Simulation summary

Crystal, Symmetry, Case, Method, Remark, Result, measured
Ca4EuO5, "P4/nmm, No. 129", -, DFT-r2SCAN, -, crystallographic density Dx 4.56 g/cm³; energy above the lowest-energy combination of other phases 17 meV/atom; crystal binding energy relative to isolated atoms 5.64 eV atom⁻¹; DOS at the Fermi level 0.09 per eV per atom, -
LaRu2AsP, "P4/nmm, No. 129", -, DFT-PBEsol, -, E_f -0.93 eV atom⁻¹, -
Ta5Si3N, "P63/mcm, No. 193", -, DFT-r2SCAN, -, magnetic moment 0.00 μB per atom, -
Li5Y2Al3Si4, "Immm, No. 71", -, DFT-PBE, -, E_f -0.31 eV atom⁻¹, -
TaCoP, "Pnma, No. 62", "double counting: fixed, kelvin: 600", "PBEsol+DMFT at 600 K with a fixed double counting, paramagnetic", -, "PM-state E_gap (DMFT) 0.0 eV; correlation-induced mass enhancement calculated with DMFT 1.2; γ_DMFT per f.u. 6.9 mJ/(mol K²); largest long-time local moment (z component, paramagnetic DMFT) 0.2 Bohr magnetons; largest instantaneous local magnetic moment along one axis from DMFT 1.37 Bohr magnetons", -
manganese silicon nitride (MnSiN2), "Pna21, No. 33", -, DFT-r2SCAN, -, crystallographic density Dx 4.31 g/cm³; crystal binding energy relative to isolated atoms 5.41 eV atom⁻¹, "density 4.22 g/cm³ (β-NaFeO2 type, directly measured, not X-ray)"
CoTa2O6, C2/c, -, r2SCAN+U, -, ferromagnetic stabilization energy at fixed geometry -0.1 meV per magnetic atom; change in ferromagnetic stabilization energy per 1% increase in volume 0.02 meV per magnetic atom; volume change on going from antiparallel to parallel spin order 0.00 %; moment magnitude with parallel spin alignment relative to that with antiparallel alignment 1.00, -
NaEuGaS3, "C2/m, No. 12", -, DFT-r2SCAN, the magnetic order is undecided, maximum on-site magnetic moment 6.83 Bohr magnetons; saturation magnetization 0.57 T; ferromagnetic stabilization energy relative to the lowest competing magnetic order 1 meV per magnetic atom, -
TiFe2Be, "Fm-3m, No. 225", -, DFT-r2SCAN, -, maximum on-site magnetic moment 1.54 Bohr magnetons; saturation magnetization 0.52 T; modulus of the electron spin polarization P(EF) 81 %, -
magnesium bromate (Mg(BrO3)2), "R-3, No. 148", -, DFT-r2SCAN, -, E_f -0.50 eV atom⁻¹, -
Li2Ni3RuO8, "P-1, No. 2", -, r2SCAN+U, the magnetic order is undecided, maximum on-site magnetic moment 1.44 Bohr magnetons; saturation magnetization 0.00 T; ferromagnetic stabilization energy relative to the lowest competing magnetic order -16 meV per magnetic atom, -
NaMn3O4, "Pm-3m, No. 221", "double counting: following, kelvin: 600", PBEsol+DMFT at 600 K, -, magnetic-ion contribution to the states at the poorer edge of the DMFT gap (0 if there is no gap or a wide band sets it) 0.0 %; site-averaged persistent magnetic moment μ_Mn in DMFT 4.6 Bohr magnetons, -
Cs2AgScF6, "P4/mmm, No. 123", -, DFT-r2SCAN, -, volume 18.6 Å3/atom, -
Pb2CuO2Br2, P21/m, -, r2SCAN+rVV10, -, E_f -0.99 eV atom⁻¹, -
D022 MoNi3, -, -, DFT-PBE, -, calculated band-gap energy 0.00 eV, -
LiSnP, "R-3m, No. 166", -, rev-vdW-DF2, -, magnetic moment 0.00 μB per atom, -